Simulation summary

Crystal  Symmetry  System  Functional  ΔEf [eV per atom]  measured
Ag₃TaSe₄  P4̄3m, cubic  -  r²SCAN+rVV10  -0.43  -
BaAg₂SnS₄  I222, orthorhombic  -  r²SCAN  -0.93  -
Au₂V₂O₇  P1̄, triclinic  -  r²SCAN+U  -1.45  -
Ti₂AlN  Cmcm, orthorhombic  without spin polarization  r²SCAN  -1.22  -
Mn₂Co  I4/mmm, tetragonal  -  r²SCAN  -0.23  -
MgAg4In  C2/m  -  r²SCAN  -0.11  -
ZrSnTe  P4/nmm  -  r²SCAN  -0.78  -
tilasite (CaMg(AsO₄)F)  -  -  HSE06  -2.59  -
MgZnSiTe₄  I4̄, tetragonal  -  r²SCAN  -0.48  -
Ruddlesden-Popper Ca₃Ti₂O₇  -  -  r²SCANh  -3.42  formation enthalpy -4004 kJ/mol, or -3.4582 eV/atom (298 K)
Ti3Os2Zn  P-3m1  -  r²SCAN  -0.61  -
Sm₂InH₂  I4/mmm, tetragonal  -  HSE06+D3  -0.79  -
Li₂ZrS₃  C2/m, monoclinic  -  r²SCAN+D4  -1.75  -
CeRu₂Ge₂  I4/mmm, tetragonal  -  r²SCAN+rVV10  -0.71  -
Ti3CN2  C2/m  -  r²SCAN  -1.66  -
rock-salt BaTe  Fm3̄m, cubic  -  HSEsol  -2.05  formation enthalpy -269.6 kJ/mol
CdGa₄As₄Se  R3m, rhombohedral  -  HSE06  -0.49  -
GaAlN₂  P3m1, trigonal  -  r²SCAN  -1.13  -
SrIr₄Ge₂  P4₂/mnm, tetragonal  -  r²SCAN  -0.45  -
SrPd2P2  I4/mmm  -  r²SCAN  -0.91  -
HfSb  P63/mmc  -  r²SCAN  -0.55  -
Bi2Te3-type In₂Te₃  -  -  r²SCAN+rVV10  -0.37  In2Te3 (F-43m): formation enthalpy -192 kJ/mol
CaRu2Si2  I4/mmm  -  r²SCAN  -0.79  -
Cu₂MnS₃  Fdd2, orthorhombic  -  r²SCAN  -0.56  -